DFT results

When the band of the rock of CH3 bonded to N (the lower in wavenumber of 2 such; 4 modes per cell) at the reacting site after the step O-H* + Hf(NEtMe)4 → O-Hf(NEtMe)3* + HNEtMe on α-cristobalite SiO2(101) with 4.9 single silanols per nm² (1.6 nm² cell) is calculated with rev-vdW-DF2 (remark: such values missed their lab check in r2SCAN+rVV10; the product may have lower forms), the harmonic freq. (intensity-weighted avg.) is 1089 cm-1.
We ran scalar-relativistic r2SCAN on a pair of neutral Br and In atoms in vacuum (μ < 0 if In is δ−, lowest-energy electronic solution found) and found that its dipole at 2.2 Å internuclear separation is 0.91 D.
When a pair made of carbon replacing boron and a missing boron atom in c-BN (ground-state configuration in each charge state) is calculated with DD-r2SCAN (remark: not checked against measurements), the relaxation volume (charge state -1, electron reservoir at the VBM) is 0.4 Å3, the ΔV_rel (q = -1, EF = EC) is -0.2 Å3, the lowest (most negative or least positive) strain derivative of the formation energy among defect orientations, (001) biaxial tension, charge state -1, Fermi level at the valence band maximum is -59 meV/%, the biaxial strain coefficient of the defect formation energy ((001) plane, tensile positive), highest value over all orientations, charge state -1, Fermi energy at the valence-band edge is 6 meV/%, the lowest slope of formation energy vs. tensile strain among defect orientations, uniaxial stress along [110], charge -1, Fermi level at the valence band maximum is -40 meV/% and the max ∂E_form/∂ε for [110] uniaxial stress, tension positive, maximum taken over orientations, charge state q = -1, εF = VBM is 36 meV/%.
We ran detailed balance with unit sticking on optB88-vdW//rev-vdW-DF2 on Si₂H₆ adspecies on the Si termination of TaSi₂(10-12) (remark: the same calculation in rev-vdW-DF2 missed its lab check on binding energies; an adsorbate has partly split) and found that its log10(kd/s⁻¹) for desorption at 200 °C is 5.5, its log10(kd/s⁻¹) for desorption at 300 °C is 7.6 and its log10(kd/s⁻¹) for desorption at 400 °C is 9.0.
When hexagonal SiC (4H, P6₃mc) with 1.0×10²¹ Bi atoms/cm³ occupying 2.08% of the C positions (ordered neutral h-site dopants, 4 Si neighbors, undoped-host lattice (r2SCAN), site sym. 3m, w/o SOC) is calculated with LAK on r2SCAN geometries (remark: not checked against measurements; another form is close in energy, and other methods may prefer it; its carriers are neither clearly free nor bound; the conduction band edge is ill-defined), the change in energy on doping of the lowest level arising from the conduction band edge splitting is -0.716 eV, the spectral weight of the lowest level formed by splitting of the conduction band edge Ec is 18 %, the ΔE of the second-lowest split CBM level (doped minus undoped) is -0.199 eV, the spectral weight carried by the second-lowest level arising from the conduction-band-edge splitting is 12 %, the shift ΔE of the third-lowest CBM-derived level upon doping is 0.032 eV and the spectral weight of the third-lowest level into which the conduction band edge splits is 62 %.
When the aqueous conversion of [Co(NH3)4(H2O)2]²⁺ (octahedral, quartet) to [Co(NH3)4]²⁺ (tetrahedral, quartet) (water gained or lost referenced to the liquid) is calculated with r2SCAN-D4/SMD//B3LYP-D4 with no outer waters (remark: not checked against measurements), the standard-state Gibbs free energy change (25 °C) is -5.7 kJ mol⁻¹.
We ran scalar-relativistic PBE0 on an isolated pair of neutral Hf and Pt atoms (lowest electronic state found, classical scattering by the repulsive part of the potential, by centre-of-mass energy) (remark: not checked against measurements) and found that its momentum-transfer cross section at 100 eV is 5.16 Å², its momentum-transfer cross section at 300 eV is 3.53 Å², its momentum-transfer cross section at 1000 eV is 2.15 Å² and its momentum-transfer cross section at 3000 eV is 1.28 Å².
When the reaction [C6H5N]H* + SiH2(NEt2)2 → [C6H5N]SiH2(NEt2)* + HNEt2 (SiH2(NEt2)2 = bis(diethylamino)silane) at a full inhibitor layer of aniline (bound by aniline → C6H6N* + ½ H2; 2.6 per nm²) on clean (110) facet of Mo (1.54 nm² periodic slab, gas held at 10 Pa) is calculated with transition-state theory on rev-vdW-DF2//r2SCAN+rVV10 (remark: not checked against measurements; an unconfirmed saddle; with estimated vibrations), the Arrhenius activation energy of the reaction from the adsorbed state at 250 °C is 1.58 eV, the log10 of the rate constant from the adsorbed state in s⁻¹ at 250 °C is -3.5, the log kb (base 10, backward reaction, s⁻¹) at 250 °C is 2.4 and the log10 γ (γ = reaction probability per collision) at 250 °C is -17.0.
We ran transition-state theory on optB88-vdW//r2SCAN+rVV10 on the reaction N-H* + MoCl5 → N-MoCl4* + HCl on non-crystalline Si₃N₄ with 4.3 surface NH₂ and 4.3 surface NH per square nanometer (1.16 nm² periodic slab, gas held at 10 Pa) (remark: r2SCAN+rVV10 missed its lab check on sticking probabilities; its edge-sharing tetrahedra may be unusually reactive; one patch of a glass that a learned potential made; the adsorbed by-product has given its proton to another atom; the slab has a lower form) and found that its log kb (base 10, backward reaction, s⁻¹) at 250 °C is 11.2.
When random vacancies on the Al sublattice of Al₂Lu (space group Fd-3m) (Al-site fraction 9%, overall site fraction 5.9/100) is calculated with LDA on PBEsol geometries, the Fermi-level DOS per atom is 0.68 states/(eV atom).
When the reaction Co(iPr-dad)* → Co* + iPr-dad* on Co/Si-terminated CoSi(100) (iPr-dad: 1,4-diisopropyl-1,4-diazabutadiene) is calculated with r2SCAN+rVV10//rev-vdW-DF2 (remark: the same calculation in rev-vdW-DF2 missed its lab check; the energy of spin polarization is rev-vdW-DF2's; the barrier may be too low, as DFT didn't follow the whole path; a much lower path may exist; the slab's lower magnetic state isn't used), the forward barrier Ea,fwd, referenced to the adsorbed reactant is 2.03 eV.
We ran detailed balance with unit sticking on optB88-vdW//rev-vdW-DF2 on SiBr3N(CH3)2 adsorbed on Si-terminated tetragonal WSi2(112) (remark: the same calculation in rev-vdW-DF2 missed its lab check on binding energies) and found that its log10(kd/s⁻¹) for desorption at 200 °C is 7.7, its log10(kd/s⁻¹) for desorption at 300 °C is 9.6 and its log10(kd/s⁻¹) for desorption at 400 °C is 11.0.
When gaseous RhF⁻ (quartet, anion of: rhodium monofluoride) is calculated with B2GP-PLYP-D3(BJ)//ωB97X-D3(BJ) (remark: the doublet is spin-contaminated, so the true gap may differ much; a ground state's spin is unsure), the electronic energy of the S = 1/2 state relative to the S = 3/2 state is 0.09 eV.
When a shorted capacitor of polar (Pca21) HfO2 (001) between Ru(0001) electrodes (8 cation planes thick, hcp Ru strained to fit the film, abrupt single-domain model, polarization counted from cubic fluorite) is calculated with r2SCAN+rVV10 (remark: this method missed its lab check; the electrode is strained by up to 6.4%; includes any change in the interface's bonding), the change in electron barrier height on polarisation reversal (pointing away from the electrode minus towards it) is -0.22 eV, the electron barrier change ΔΦn upon switching, scaled to the thick-film limit (polarization away from the electrode minus toward it) is -0.21 eV and the effective screening length of the metal–ferroelectric interface is -0.017 Å.
We ran r2SCAN+rVV10 on Sn(NMe2)4 adsorbed on fluorinated monoclinic HfO2(-111), with 18.3 F per nm² (coverage 0.76 × 10¹⁴ cm⁻², molecular state) (remark: the surface is metastable, as it has a lower form; a bond of the surface opens) and found that its surface distortion energy is 2.57 eV, its deformation energy of the adsorbate is 0.79 eV, its ΔE_int of the deformed adsorbate and slab is -5.74 eV and its non-local dispersion part of the adsorption energy is -0.48 eV.
We ran B2GP-PLYP-D3(BJ)//ωB97X-D3(BJ) on the gas-phase dissociative electron attachment e⁻ + Zn(OtBu)2 → Zn(OtBu) + OtBu⁻ (remark: not checked against measurements) and found that its thermochemical onset at 0 K is 1.94 eV.
When gaseous RhOCl (name: chlorooxorhodium) is calculated with ωB97X-D3(BJ), the harmonic vibrational wavenumber (mode 1 of 3, in increasing order) is 120 cm-1, the harmonic vibrational wavenumber (mode 2 of 3, in increasing order) is 393 cm-1 and the harmonic vibrational wavenumber (mode 3 of 3, in increasing order) is 1016 cm-1.
We ran RPBE//r2SCAN+rVV10 on the reaction Ga(CH3)3(g) → Ga(CH3)2* + CH3* (dissociative adsorption; Ga(CH3)2 goes to the P atom and CH3 to the In atom) at the two atoms of one dimer (bare In and bare P) on bare InP(001)(2×4) mixed-dimer surface (2.77 nm² surface cell) (remark: not checked against measurements) and found that its adsorption energy of the reactant before it reacts (negative values mean binding) is -0.09 eV and its reaction energy from separated reactants to product is -0.50 eV.
We ran a collision-limit estimate on ωB97M(2)//PBE0-D3(BJ) on the gas-phase reaction InMe2(NH2) → InMe2 + NH2 (remark: not checked against measurements) and found that its common logarithm of an upper bound on the high-pressure-limit rate constant in s⁻¹ at 200 °C is -18.0, its common logarithm of an upper bound on the high-pressure-limit rate constant in s⁻¹ at 300 °C is -11.7 and its common logarithm of an upper bound on the high-pressure-limit rate constant in s⁻¹ at 400 °C is -7.3.
When carbon replacing oxygen in YAG (Y₃Al₅O₁₂) (space group Ia-3d) is calculated with HSE06 (remark: the host's gap may be too narrow), the transition level (2+/4+) above Ev is 2.71 eV, the transition level (2+/4+) below Ec is 3.59 eV, the double donor level (1+/2+) above Ev is 2.88 eV, the double donor level (1+/2+) below Ec is 3.41 eV, the double acceptor level (2−/1−) above Ev is 4.91 eV and the double acceptor level (2−/1−) below Ec is 1.38 eV.
When interstitial O segregated to the NiAl(110)/WC-structured TaN(0001) interface with Ta termination of the TaN (one solute per 1.51 nm² of interface, lattice-matched at 13:20 surface cells with a 16.1° twist, mismatch strain of 1.5% and -0.6% taken up by TaN) is calculated with RPBE (remark: not checked against measurements; an idealized interface, with no sites tried inside the TaN), the lowest segregation energy relative to an interstitial site in bulk NiAl (negative = favored) is -2.26 eV.
We ran HSE06 ΔSCF on r2SCAN+rVV10 geometries on a Zr atom (in Cl2Zr; bonded to 2 Cl, and to 4 O of the surface) of the adsorbed product of the step O-H* + O-ZrCl3* → (O)2ZrCl2* + HCl (earlier: ZrCl4 binds at O-H and loses Cl as HCl) on hydroxylated α-Al₂O₃ (0001) facet with bridge-bonded OH at a surface concentration of 15.3/nm² (adsorbed at a surface density of 0.73 × 10¹⁴ per cm²) (remark: its lab check passed, but had no case like this; its calibration, in a metal, may not carry over; the product may have lower forms; less sure for a transition metal in a compound) and found that its Zr 3d5/2 XPS peak position on a binding-energy scale zeroed at the adsorbate-free surface's vacuum level and calibrated with one measured line is 185.79 eV.
When dissociative electron capture by gaseous WFCl₃ to give WCl₃ + F⁻ is calculated with r2SCAN-D4//ωB97X-D3(BJ) (remark: not checked against measurements), the thermochemical onset at 0 K is 1.96 eV.
We ran r2SCAN ΔSCF on an In atom (neighbours O at 2.08, 2.13, 2.16 and 2.20 Å; H at 1.85 Å; nearest metal Zn at 2.81 Å; 1.85 Å from the defect) at interstitial H (charge -1; as H on metal; nearest metals In at 1.9 Å, Zn at 1.9 Å, Zn at 3.0 Å, In at 3.1 Å and In at 3.3 Å) in amorphous oxide with a metal composition of In:Ga:Zn = 5:1:6 (remark: not checked against measurements; a learned potential made the glass; usually not the lowest form at this charge; without the cell's charged background, about 0.2 eV higher per unit of positive charge) and found that its In 3d chemical shift in binding energy, referenced to the average of all In sites in the defect-free film is -0.19 eV.
We ran ωB97X-D3(BJ) on the product complex for the gas-phase silylation reaction Nb(CH₃O)₅ + Si₂H₆ → Nb(CH₃O)₄(SiH₃) + SiH₃OCH₃ (singlet spin state) and found that its r_Nb–O (bond cleaved in the reaction) is 2.19 Å, its bond order (Mayer) of the Nb–O bond broken on going from reactants to products is 0.33, its internuclear distance R(Si-Si) of the bond that undergoes scission is 3.55 Å, its breaking Si–Si bond order from Mayer analysis is 0.00, its r_Nb–Si (bond formed during the reaction) is 2.67 Å and its Nb-Si Mayer bond order (bond formed by the reaction) is 0.93.
When tetrakis(dimethylamido)hafnium adsorbed on a full inhibitor layer of butanal (bound by butanal → C4H7O* + ½ H2; 5.6 per nm²) on bare TiN(100) (1.78 nm² cell) is calculated with optB88-vdW//r2SCAN+rVV10 (remark: not checked against measurements), the adsorption energy of the intact molecule, negative when bound is -0.96 eV.
We ran rev-vdW-DF2 on the elementary step CH₃C(CH)O* + O* → CH₃C(C)O* + OH* on Ru(10-15) (remark: this method missed its lab check) and found that its activation energy relative to the separately adsorbed reactants is 1.26 eV.
We ran DD-PBE0 on r2SCAN geometries on an extra Ru atom in amorphous Al2SiO5 (Fermi level at mid-gap) (remark: not checked against measurements; a learned potential made the glass; a higher charge may be more stable) and found that its equilibrium charge state is 1 e.
We ran CCSD(T)//ωB97X-D3(BJ) on the gas-phase dissociative ionization e⁻ + MePO3H2 → CH3P(O)OH + OH⁺ + 2 e⁻ (parent molecule: methylphosphonic acid) (remark: not checked against measurements) and found that its thermochemical onset at 0 K is 18.08 eV.
When the reaction MoOCl4 → MoOCl3* + Cl* at a full inhibitor layer of 3-hexyne (bound by hexyne → C6H9* + ½ H2; 3.4 per nm²) on clean (110) facet of W (1.48 nm² periodic slab, gas held at 10 Pa) is calculated with transition-state theory on r2SCAN+rVV10 (remark: not checked against measurements; a product has no bond to the surface, and might desorb; each molecule is taken to wait as the bound ion; its electronic state is in doubt; the adsorbed precursor is ionized, so this holds only at about one per cell; the product can fall back, so it assumes a further step that takes 1 s; with estimated vibrations), the log10 of the net rate per site in s⁻¹ at 250 °C, for this reaction in the absence of competing ones is -3.0, the log10 of the net rate per site in s⁻¹ at 400 °C, for this reaction in the absence of competing ones is -3.2 and the log10 of the net rate per site in s⁻¹ at 550 °C, for this reaction in the absence of competing ones is -5.1.
We ran LAK on r2SCAN geometries on a Zn atom (bonded to 4 O at 1.88 to 2.07 Å) in amorphous oxide with a metal composition of In:Ga:Zn = 2:1:1 (quenched, defect-free, sample ID 5) (remark: such values missed their lab check; a learned potential made the glass) and found that its QCC C_Q for Zn-67 is -25.4 MHz.
When the reaction C4H10O3P* + H2O → BuPO3H2 + OH* at a full inhibitor layer of butylphosphonic acid (bound by BuPO3H2 → PC4H10O3* + ½ H2; 5.4 per nm²) on clean (111) facet of Cu (1.48 nm² periodic slab, gas held at 10 Pa) is calculated with transition-state theory on optB88-vdW//r2SCAN+rVV10 (remark: r2SCAN+rVV10 missed its lab check on layers' densities and losses; includes a rearrangement of the surface; other bonds change too), the log10 of the net rate per site in s⁻¹ at 150 °C, for this reaction in the absence of competing ones is -13.3, the log10 of the net rate per site in s⁻¹ at 250 °C, for this reaction in the absence of competing ones is -9.0, the log10 of the net rate per site in s⁻¹ at 350 °C, for this reaction in the absence of competing ones is -6.1 and the log10 of the net rate per site in s⁻¹ at 450 °C, for this reaction in the absence of competing ones is -4.3.